[PET-MAD-S 1.6 (machine-learned potential)] TiRuGe [Pnma], neutral Ru-on-Ti antisite, 24-atom cell, from the pure elements: formation energy E_f = 1.6 eV
[r2SCAN+D3(BJ)] Sc2InN3 [C2/c, no. 15], neutral missing scandium atom (site 1 of 2), relative to the pure elements, supercell of 36 atoms: formation energy E_f = 10.2 eV
[SCAN+rVV10] Ga4PAsSb2 [R3m, no. 160], neutral arsenic-on-gallium antisite (next to 3 P and 1 Sb), relative to the pure elements, supercell of 32 atoms (remark: doubtful: it includes the strain energy of another functional's geometry): formation energy E_f = 1.7 eV
[WC] Pd5CuAs [P4/mmm, no. 123], neutral missing palladium atom (11-fold site), relative to the pure elements, supercell of 28 atoms (remark: doubtful: it includes the strain energy of another functional's geometry): formation energy E_f = 1.3 eV
[HSE06] Sr2Rh5Zn5 [Pmmm, no. 47], neutral missing zinc atom (next to 4 Rh and 4 Zn), relative to the pure elements, supercell of 24 atoms (remark: doubtful: it includes the strain energy of another functional's geometry): formation energy E_f = 1.8 eV
[LDA] InGaTe3 [P1, no. 1], neutral missing indium atom, relative to the pure elements, supercell of 30 atoms (remark: doubtful: it includes the strain energy of another functional's geometry): formation energy E_f = 1.8 eV
[r2SCAN+SOC] La2Au3Cu [Pmm2, no. 25], neutral missing copper atom, relative to the pure elements, supercell of 24 atoms (remark: doubtful: it includes the strain energy of another functional's geometry): formation energy E_f = 0.5 eV
[SOGGA] Ti5CuSb2 [C2/c, no. 15], neutral antimony-on-copper antisite, relative to the pure elements, supercell of 32 atoms (remark: doubtful: it includes the strain energy of another functional's geometry): formation energy E_f = -1.9 eV
[PBEsol] Nb11W [Immm, no. 71], neutral missing niobium atom (site 3 of 5), niobium-rich, 36 atoms/cell: formation energy E_f = 3.4 eV
[r2SCAN] Sc2GaAlN4 [Pm], neutral Al interstitial, 32-atom cell, from the pure elements: formation energy E_f = 3.9 eV
[r2SCAN] Al2Ge2O7 [P2_1/m, no. 11], neutral aluminum-on-germanium antisite (site 1 of 2), relative to the pure elements, supercell of 44 atoms: formation energy E_f = -1.9 eV
[r2SCAN+SOC] Y6ScInN8 [P2/m], neutral In-on-Y antisite (site 3 of 4), 32-atom cell, from the pure elements (remark: doubtful: it includes the strain energy of another functional's geometry): formation energy E_f = 4.2 eV
[r2SCAN] MgMn2P2O8F2 [P1], neutral F vacancy (next to 2 Mn), 30-atom cell, from the pure elements (remark: doubtful: the cell isn't fully relaxed): formation energy E_f = 3.6 eV
[MACE-MPA-0 (machine-learned potential)] Y2IrNiAl [Imm2], neutral Ni vacancy, 30-atom cell, from the pure elements: formation energy E_f = 1.8 eV
[r2SCAN+SOC] Ta4MoS3Se7 [R3m, no. 160], neutral missing sulfur atom (site 3 of 3), relative to the pure elements, supercell of 45 atoms (remark: doubtful: it includes the strain energy of another functional's geometry): formation energy E_f = 3.0 eV
[r2SCAN] YCuAl [P-62m, no. 189], neutral missing copper atom (next to 6 Al and 3 Y), relative to the pure elements, supercell of 27 atoms: formation energy E_f = 1.6 eV
[r2SCAN+D3(BJ)-ATM] Ga8AsSb7 [Amm2, no. 38], neutral arsenic interstitial, relative to the pure elements, supercell of 32 atoms (remark: doubtful: it includes the strain energy of another functional's geometry): formation energy E_f = 2.5 eV
[r2SCAN] ScPdZn4 [F-43m, no. 216], neutral missing palladium atom, relative to the pure elements, supercell of 24 atoms (remark: doubtful): formation energy E_f = 2.0 eV
[SCAN+rVV10] SrAg3Al2 [Cmcm], neutral Ag vacancy (8-fold site), 24-atom cell, from the pure elements (remark: doubtful: it includes the strain energy of another functional's geometry): formation energy E_f = 1.2 eV
[PBEsol] Hf2Mn3Ga [R-3m, no. 166], neutral manganese-on-gallium antisite, relative to the pure elements, supercell of 24 atoms: formation energy E_f = 0.2 eV
[LDA] KNbO3 [Amm2, no. 38], neutral fluorine at an interstitial site, relative to the pure elements, supercell of 30 atoms (remark: doubtful: it includes the strain energy of another functional's geometry): formation energy E_f = 0.2 eV
[SevenNet-0 (machine-learned potential)] Sc3Cu2Ga9 [Immm], neutral Cu interstitial, 42-atom cell, from the pure elements: formation energy E_f = 0.3 eV
[r2SCAN] Hf5In3 [P6_3/mcm, no. 193], neutral missing hafnium atom (8-fold site), indium-rich, 32 atoms/cell: formation energy E_f = 1.7 eV
[SCAN] HfI3 [P-31m], neutral I interstitial, 24-atom cell, I-rich (remark: doubtful: it includes the strain energy of another functional's geometry): formation energy E_f = 0.9 eV